{"formula": "α-cristobalite SiO2(101) with 4.9 single silanols per nm²", "case": "reaction O-Ni(C5H5)* + NH3 → O-Ni(NH2)* + CpH (co-reactant's ligand exchange; following O-H* + NiCp2 → O-Ni(C5H5)* + CpH; the grafted Ni is bonded to one O of the surface), 1.63 nm² cell", "xc": "transition-state theory on r2SCAN+rVV10", "remark": "this method missed its lab check on barriers; the products lie above the transition state", "log10 of the rate constant of crossing the barrier in s⁻¹ (from the adsorbed state, 400 °C)": -1.8}